[DFT-r2SCAN] Y₂Ge₂O₇ (yttrium pyrogermanate) in P4₁2₁2, neutral O vacancy, O-rich growth conditions: E_f = 3.81 eV
[DFT-r2SCAN] Rh₂Pd₆ZnIn₇ in P4/mmm, (110) slab: r2SCAN molecular adsorption energy of H₂ = -0.53 eV
[r2SCAN+U] Gd₈V₇O₂₄ in P-1: mass density = 7.27 g cm⁻³, decomposition energy (negative if stable) = 29 meV atom⁻¹
[DFT-r2SCAN] BaCu₂SnS₄ (CBTS) in P3₁21: mass density = 4.58 g cm⁻³, decomposition energy (negative if stable) = -14 meV atom⁻¹, atomization energy per atom = 4.08 eV atom⁻¹ [lab value: BaCu2SnS4 (trigonal, P31): density = 4.582 g/cm³ (X-ray density from lattice parameters)]
[DFT-r2SCAN] W2NiRhB2 in Pmn21, (011) surface, no spin: surface energy = 3.07 J/m2
[DFT-r2SCAN] Zr2GaN in P63/mmc: B0 = 156 GPa
[DFT-r2SCAN] LaCu3V4O12 in Im-3: E_form = -2.28 eV atom⁻¹
[DFT-HSE06] BaBiO3 in P-1: calculated direct band gap = 1.67 eV
[DFT-r2SCAN] PbYO in P4/nmm, (102) slab: surface energy = 0.73 J/m2
[DFT-r2SCAN] Ga₃TcN₄ in Pmn2₁: E_form = -0.14 eV atom⁻¹
[DFT-r2SCAN] Ba2MgO2F2 in I4/mmm: E_form = -3.25 eV atom⁻¹
[DFT-r2SCAN] Ti₂CuZnSi₂ in Pmn2₁, (103) slab: surface energy = 1.77 J/m2
[DFT-r2SCAN] BiCu₇Sc₆O₁₄ in R-3: B0 = 143 GPa
[r2SCAN+rVV10] TlPF₆ (thallium hexafluorophosphate) in R-3: shear modulus = 9 GPa, tensile modulus = 24 GPa
[DFT-PBEsol] Sc₅Hf₂Ta₃Os₁₀ in I4/mmm, (001) slab: surface energy = 3.25 J/m2
[r2SCAN+rVV10] Be₂AlSbTe₂ in Cc: V/N = 24.6 Å³/atom
[r2SCANh] stannite CZTS: calculated direct band gap = 1.05 eV, mass density = 4.60 g cm⁻³ [lab value: density = 4.54 g/cm³ (kesterite, powder, measured density, not X-ray, direct density measurement)]
[DFT-r2SCAN] fluorite-type platinum dialuminide in Fm-3m, (111) slab: work function = 4.19 eV
[DFT-HSE06] TlLaTiO₄ in P4/nmm: calculated E_gap = 3.57 eV
[DFT-HSE06] Al₈V₇O₂₄(PO₄) in P1: calculated E_gap = 1.78 eV
[DFT-r2SCAN] MnGaAl₃ in Imma: E_form = -0.08 eV atom⁻¹
[r2SCAN+rVV10] Li3AlSb2 in Cmce, interstitial H: binding energy of an extra hydrogen atom to the host lattice = -1.36 eV, volume change on inserting one H atom = 9.3 Å³, total magnetic moment of the cell with one extra H atom relative to the pristine cell = 0.36 μB
[DFT-HSE06] Cd3Al2Ge3O12 in Ia-3d: calculated direct band gap = 4.26 eV
[DFT-r2SCAN] CuAgAu2 in P4/mmm, (102) surface: work function = 4.85 eV